1. H/Si(001)-(2×1) with unrebonded SB-type steps, reaction SnH4(g) + H* → SnH3* + H2(g) (exchange with a surface group; the molecule's Sn atom gives one of its own H atoms to the leaving group, and takes the surface's) at a surface Si atom at a step's edge, 4.73 nm² slab cell: rev-vdW-DF2//r2SCAN+rVV10 (remark: not checked against measurements) activation barrier from the adsorbed state 1.84 eV, saddle-point energy relative to the separated reactants 1.62 eV, reverse barrier height with respect to the products in their adsorbed state 2.01 eV, ΔE‡_overall, largest rise from any state to a subsequent one, desorption step included 1.84 eV
2. amorphous SiO2 with a surface OH concentration of 4.1 per nm², reaction O-H* + O-Cu(hfac)* → (O)2Cu* + Hhfac (later ligand exchange; following O-H* + Cu(hfac)2 → O-Cu(hfac)* + Hhfac; the grafted Cu is bonded to one O and one OH of the surface), 1.45 nm² slab cell: RPBE//r2SCAN+rVV10 (remark: r2SCAN+rVV10 missed its lab check on barriers; a higher saddle may lie on the way; a lower path may exist; may be largely strain; one patch of a glass that a learned potential made) Ea 1.60 eV, reverse barrier height with respect to the products in their adsorbed state 0.07 eV, ΔE‡_overall, largest rise from any state to a subsequent one, desorption step included 1.60 eV
3. F-terminated α-Al2O3(0001) (15.3 F/nm²), ligand transfer F* + TaCl5 → Cl* + TaFCl4, which hands Cl to a top Al atom (originally bonded to 3 O and 3 F), lateral cell area of 1.37 nm²: rev-vdW-DF2//r2SCAN+rVV10 (remark: r2SCAN+rVV10 missed its lab check on barriers; a lower path may exist; a surface atom is also pulled from its site) intrinsic activation energy (relative to the adsorbed reactant) 2.10 eV, transition-state energy vs. reactants at infinite separation 1.82 eV, reverse activation barrier relative to an intermediate 0.31 eV
4. a-Hf2Si2O5N2, reaction Si-O + NH3 → Si-NH2 + H-O of one molecule with one Si-O bond, at one 1.61 Å bond picked for a low product, with the attacked Si bonded to 3 O and 1 N, and the leaving O to 1 Si and 1 Hf at an angle of 97° to the bond: rev-vdW-DF2 on r2SCAN+rVV10 geometries (remark: barely checked against measurements; a learned potential made the glass; other bonds change too; probably about 0.2 eV too low, to judge by coupled cluster on molecules; the search is unsure in glasses with a metal; the highest of 2 saddles; includes the molecule's move from another atom, where it may react more easily) transition-state energy above the molecule's lowest state beside the bond 1.15 eV
5. bare GaP(110), etch step (*F)(*PF)GaF2 → the surface without it + GaF3(g) (GaF3 leaving; once the site has reacted with 3 F2), 1.25 nm² cell: rev-vdW-DF2//r2SCAN+rVV10 (remark: not checked against measurements; it's only for a move to another site; the saddle may be that of another motion) Ea 0.57 eV, energy barrier of the back reaction from the adsorbed products 0.62 eV, max_(i<j) (Ej − Ei) along the reaction path, including desorption 1.62 eV
6. otherwise H-covered 3C-SiC(001)-2×1, reaction BH3(g) → BH2* + H* (dissociative adsorption) at the two atoms of one dimer (bare Si and bare Si), 1.52 nm² cell: r2SCAN+rVV10 (remark: this method missed its lab check on barriers) activation barrier from the adsorbed state 0.19 eV, saddle-point energy relative to the separated reactants -1.63 eV, barrier for the reverse reaction 1.95 eV
7. GaN(0001) with NH2 (θ = 0.75) and NH3 (θ = 0.25) coadsorbed on separate surface Ga atoms, etch step *Ga + *NH2 + HCl(g) → *Ga-Cl + NH3(g) (HCl turning NH2 into NH3), lateral cell area of 1.05 nm²: ωB97M-V//r2SCAN+rVV10 (remark: not checked against measurements; a higher saddle may lie on the way; the polar slab has an unscreened field; the saddle covers only a later part of the step; the saddle may be that of another motion) activation barrier relative to the initial state 1.18 eV, transition-state energy vs. reactants at infinite separation 0.42 eV
8. β-Si3N4(0001) with 6.0 NH2 and 6.0 NH per nm², reaction N-H* + BF3 → N-BF2* + HF (first ligand exchange), 1.50 nm² cell: rev-vdW-DF2//r2SCAN+rVV10 (remark: r2SCAN+rVV10 missed its lab check on barriers; a lower path may exist) Ea (from the adsorbed state) 1.60 eV, relative energy of the TS (separated reactants = 0) 0.24 eV, back-reaction barrier from the surface-bound products 0.50 eV
9. unpassivated Pd(111) surface, reaction H2O → OH* + H* (dissociative adsorption), 1.05 nm² slab cell: rev-vdW-DF2//r2SCAN+rVV10 (remark: r2SCAN+rVV10 missed its lab check on barriers; its electronic state is in doubt) activation barrier from the adsorbed state 1.08 eV, saddle-point energy relative to the separated reactants 0.69 eV, barrier for the reverse reaction 0.68 eV
10. amorphous Ta2O5 with a surface OH concentration of 4.7 per nm², reaction O-AlMe(OiPr)* + H2O → O-Al(OH)(OiPr)* + CH4 (co-reactant's ligand exchange; following O-H* + AlMe2(OiPr) → O-AlMe(OiPr)* + CH4; the grafted Al is bonded to one O and one OH of the surface), 1.27 nm² slab cell: HSE06-D3(BJ)//r2SCAN+rVV10 (remark: r2SCAN+rVV10 missed its lab check on barriers; one patch of a glass that a learned potential made) activation barrier from the adsorbed state 1.03 eV, saddle-point energy relative to the separated reactants 0.28 eV, Ea,rev (from an intermediate) 1.92 eV
11. amorphous SiBCN with 8% H (modelled as Si28B24N54C8H10), reaction Si-C + CH3OH → Si-OCH3 + H-C of one molecule with one Si-C bond, at one 1.9 Å bond picked as typical, with the attacked Si bonded to 2 N and 2 C, and the leaving C to 2 B and 2 Si at angles of 95°, 115° and 130° to the bond: r2SCAN+rVV10 (remark: barely checked against measurements; the glass is a bond-switching model; other bonds change too; this glass's gap and easiest reactions may be those of defects; probably about 0.2 eV too low, to judge by coupled cluster on molecules; includes the molecule's move from another atom, where it may react more easily; the attacked bond doesn't fully break) transition-state energy above the molecule's lowest state beside the bond 2.58 eV
12. H-Ge(100) surface (2×1, 1 H on each dimer atom), etch step (*Ge)Ge(OH)3 + H2O(g) + NH3(g) → *GeH + Ge(OH)4(g) + NH3(g) (H2O breaking the last Ge-Ge back bond, with NH3 as the proton's relay; once the site has reacted with 2 H2O), periodic slab with a lateral area of 1.28 nm²: rev-vdW-DF2//r2SCAN+rVV10 (remark: r2SCAN+rVV10 missed its lab check on barriers) energy barrier from the adsorbed reactants to the transition state 1.02 eV, relative TS energy (separated reactants = 0) -0.02 eV, ΔE_overall (maximum of later-state minus earlier-state energy, incl. desorption) 1.41 eV